Calculated properties

C16H22N2 (space group No. 2)
functional: r2SCAN+rVV10
conduction-band density-of-states effective mass: 4.9 mₑ
conduction-band effective DOS at 300 K: 2.8e+20 cm⁻³
energy difference between the first and second conduction bands: 0.12 eV
hole effective mass m_p*: 8.1 mₑ
effective hole mass for density of states calculations: 7.2 mₑ
effective density of states in the valence band at 300 K: 4.9e+20 cm⁻³

C5H4O2N2 (space group P21/m)
functional: r2SCAN+rVV10
conduction-band density-of-states effective mass: 4.8 mₑ
conduction-band effective DOS at 300 K: 2.6e+20 cm⁻³
energy difference between the first and second conduction bands: 0.22 eV
hole effective mass m_p*: 12 mₑ
effective hole mass for density of states calculations: 15 mₑ
effective density of states in the valence band at 300 K: 1.5e+21 cm⁻³

NaTi2I6 (space group No. 5)
functional: r2SCAN+U+rVV10
conduction-band density-of-states effective mass: 2.1 mₑ
conduction-band effective DOS at 300 K: 7.5e+19 cm⁻³
E(next same-spin CB) − E(lowest CB): 0.18 eV
energy offset to the CBM of the other spin channel: 0.96 eV
hole effective mass m_p*: 3.4 mₑ
effective hole mass for density of states calculations: 3.8 mₑ

Fr3BrF2 (space group No. 71)
functional: r2SCAN+rVV10
conduction-band density-of-states effective mass: 0.36 mₑ
conduction-band effective DOS at 300 K: 5.4e+18 cm⁻³
energy difference between the first and second conduction bands: 1.51 eV
hole effective mass m_p*: 3.7 mₑ
effective hole mass for density of states calculations: 5.2 mₑ
effective density of states in the valence band at 300 K: 2.9e+20 cm⁻³

TbYH2I4 (space group No. 187)
functional: r2SCAN+rVV10
conduction-band density-of-states effective mass: 4.0 mₑ
conduction-band effective DOS at 300 K: 2e+20 cm⁻³
energy difference between the first and second conduction bands: 0.34 eV
hole effective mass m_p*: 1.1 mₑ
effective hole mass for density of states calculations: 1.8 mₑ
effective density of states in the valence band at 300 K: 6e+19 cm⁻³

C13H15BrNO5Re (space group No. 2)
functional: r2SCAN+rVV10
conduction-band density-of-states effective mass: 6.5 mₑ
conduction-band effective DOS at 300 K: 4.1e+20 cm⁻³
energy difference between the first and second conduction bands: 0.23 eV
hole effective mass m_p*: 29 mₑ
effective hole mass for density of states calculations: 14 mₑ
effective density of states in the valence band at 300 K: 1.3e+21 cm⁻³

KLiTcBr6 (space group P-31c)
functional: r2SCAN+rVV10
conduction-band density-of-states effective mass: 10 mₑ
conduction-band effective DOS at 300 K: 8e+20 cm⁻³
E(next same-spin CB) − E(lowest CB): 0.00 eV
hole effective mass m_p*: 18 mₑ
effective hole mass for density of states calculations: 9.7 mₑ
effective density of states in the valence band at 300 K: 7.6e+20 cm⁻³

Y2CrO6 (space group No. 15)
functional: r²SCAN
conduction-band density-of-states effective mass: 6.6 mₑ
conduction-band effective DOS at 300 K: 4.2e+20 cm⁻³
energy difference between the first and second conduction bands: 0.03 eV
hole effective mass m_p*: 3.2 mₑ
effective hole mass for density of states calculations: 9.2 mₑ
effective density of states in the valence band at 300 K: 7e+20 cm⁻³

ordered W0.875Mo0.125Se2 (space group No. 187)
functional: r2SCAN+rVV10
conduction-band density-of-states effective mass: 1.7 mₑ
conduction-band effective DOS at 300 K: 5.5e+19 cm⁻³
energy difference between the first and second conduction bands: 0.03 eV
hole effective mass m_p*: 0.86 mₑ
effective hole mass for density of states calculations: 0.86 mₑ
effective density of states in the valence band at 300 K: 2e+19 cm⁻³

Cu3ScS3 (space group No. 148)
functional: r²SCAN
conduction-band density-of-states effective mass: 3.2 mₑ
conduction-band effective DOS at 300 K: 1.5e+20 cm⁻³
energy difference between the first and second conduction bands: 0.09 eV
hole effective mass m_p*: 0.67 mₑ
effective hole mass for density of states calculations: 1.3 mₑ
effective density of states in the valence band at 300 K: 3.6e+19 cm⁻³

RbPaO3 (space group No. 221)
functional: r²SCAN
conduction-band density-of-states effective mass: 8.4 mₑ
conduction-band effective DOS at 300 K: 6.2e+20 cm⁻³
energy difference between the first and second conduction bands: 0.16 eV
hole effective mass m_p*: 0.78 mₑ
effective hole mass for density of states calculations: 2.2 mₑ
effective density of states in the valence band at 300 K: 8e+19 cm⁻³

YAl2N3 (space group Cmc21)
functional: r²SCAN
conduction-band density-of-states effective mass: 0.69 mₑ
conduction-band effective DOS at 300 K: 1.4e+19 cm⁻³
energy difference between the first and second conduction bands: 0.94 eV
hole effective mass m_p*: 1.5 mₑ
effective hole mass for density of states calculations: 1.5 mₑ
effective density of states in the valence band at 300 K: 4.4e+19 cm⁻³

Ca2VN3 (space group No. 36)
functional: r²SCAN
conduction-band density-of-states effective mass: 2.5 mₑ
conduction-band effective DOS at 300 K: 9.9e+19 cm⁻³
energy difference between the first and second conduction bands: 0.28 eV
hole effective mass m_p*: 2.8 mₑ
effective hole mass for density of states calculations: 4.0 mₑ
effective density of states in the valence band at 300 K: 2e+20 cm⁻³

lithium calcium germanate (space group No. 121)
functional: r²SCAN
conduction-band density-of-states effective mass: 0.49 mₑ
conduction-band effective DOS at 300 K: 8.6e+18 cm⁻³
energy difference between the first and second conduction bands: 1.84 eV
hole effective mass m_p*: 2.9 mₑ
effective hole mass for density of states calculations: 2.7 mₑ
effective density of states in the valence band at 300 K: 1.1e+20 cm⁻³

Mg(N3)2·6H2O (space group Fmmm)
functional: r2SCAN+rVV10
conduction-band density-of-states effective mass: 4.0 mₑ
conduction-band effective DOS at 300 K: 2e+20 cm⁻³
energy difference between the first and second conduction bands: 0.09 eV
hole effective mass m_p*: 6.2 mₑ
effective hole mass for density of states calculations: 7.6 mₑ
effective density of states in the valence band at 300 K: 5.2e+20 cm⁻³

Cs2RbI3 (space group No. 164)
functional: r2SCAN+rVV10
conduction-band density-of-states effective mass: 0.35 mₑ
conduction-band effective DOS at 300 K: 5.1e+18 cm⁻³
energy difference between the first and second conduction bands: 1.07 eV
hole effective mass m_p*: 2.8 mₑ
effective hole mass for density of states calculations: 5.4 mₑ
effective density of states in the valence band at 300 K: 3.1e+20 cm⁻³